DFT results

Crystal, Symmetry, Method, Result, measured
TiGe2O6, C2, SevenNet-0 (machine-learned potential), "Voigt–Reuss–Hill shear modulus 16.57 GPa; aggregate Young's modulus Y (VRH) 39.39 GPa; ω_max(Γ) of the simulation cell 928.0 cm^-1; energy of mixing ΔE_mix (reference states: GeO₂ and TiO₂, both in space group P3221) -6.171 meV atom⁻¹; Voigt-Reuss-Hill Poisson ratio ν_VRH 0.189; aggregate compressional wave velocity VP 3.638 km s⁻¹", -
ordered AlP₀.₆As₀.₄, R3m, MACE-MPA-0 (machine-learned potential), Voigt–Reuss–Hill shear modulus 40.24 GPa; aggregate Young's modulus Y (VRH) 105.3 GPa; elastic tensor component C11 154.9 GPa; elastic tensor component C12 64.67 GPa; elastic tensor component C13 55.45 GPa; elastic tensor component C33 166.4 GPa, -
SnSi₃S₄Se₄, P1, MACE-MPA-0 (machine-learned potential), "Voigt–Reuss–Hill shear modulus 13.44 GPa; aggregate Young's modulus Y (VRH) 33.02 GPa; ω_max(Γ) of the simulation cell 475.2 cm^-1; energy of mixing ΔE_mix (reference states: SiSSe and SnSSe, both in space group P1) -11.44 meV atom⁻¹", -
Ta₂TiHfSi₈, Cm, MACE-MPA-0 (machine-learned potential), "Voigt–Reuss–Hill shear modulus 108.1 GPa; aggregate Young's modulus Y (VRH) 267.0 GPa; ω_max(Γ) of the simulation cell 429.2 cm^-1; energy of mixing ΔE_mix (reference states: TiTaSi₄ and HfTaSi₄, both in space group C2/m) 0.094 meV atom⁻¹; Voigt-Reuss-Hill Poisson ratio ν_VRH 0.235; aggregate compressional wave velocity VP 6.430 km s⁻¹", -
AlGaB2P4, P-42m, PET-OMAD-S+D3(BJ) (machine-learned potential), Voigt–Reuss–Hill shear modulus 65.83 GPa; aggregate Young's modulus Y (VRH) 166.5 GPa; ω_max(Γ) of the simulation cell 673.1 cm^-1, -
GaScO₃, R32, DFT (r2SCAN), Voigt–Reuss–Hill shear modulus 90.09 GPa; aggregate Young's modulus Y (VRH) 236.3 GPa; elastic tensor component C11 356.8 GPa; elastic tensor component C12 166.5 GPa; elastic tensor component C13 134.4 GPa; elastic tensor component C33 307.5 GPa, -
rock-salt tin monotelluride, Fm-3m, PET-MAD-S 1.6 (machine-learned potential), Voigt–Reuss–Hill shear modulus 20.09 GPa; aggregate Young's modulus Y (VRH) 51.22 GPa; elastic tensor component C11 100.3 GPa; elastic tensor component C12 6.71 GPa; elastic tensor component C44 10.46 GPa; Voigt-Reuss-Hill Poisson ratio ν_VRH 0.275, "shear modulus = 19.7 GPa (ultrasonic pulse echo), Young's modulus = 51.2 GPa (ultrasonic pulse echo), C11 = 112.5 GPa (298 K), C12 = 7.5 GPa (298 K), C44 = 11.72 GPa (298 K), Poisson's ratio = 0.3 (ultrasonic pulse echo)"
Ga₃InP₂As₂, Pm, GFN1-xTB (tight binding), "Voigt–Reuss–Hill shear modulus 31.46 GPa; aggregate Young's modulus Y (VRH) 81.50 GPa; energy of mixing ΔE_mix (reference states: In₂PAs and Ga₂PAs, both in space group Pmn21) -124.6 meV atom⁻¹; Voigt-Reuss-Hill Poisson ratio ν_VRH 0.295; Vickers hardness (empirical model) 4.751 GPa; aggregate compressional wave velocity VP 4.795 km s⁻¹", -